DFT results

According to r2SCAN-D4//ωB97X-D3(BJ), dissociative electron attachment to gas-phase OsOCl4 yielding OsOCl3⁻ + Cl (remark: not checked against measurements) has a thermochemical threshold energy at 0 K of -0.41 eV.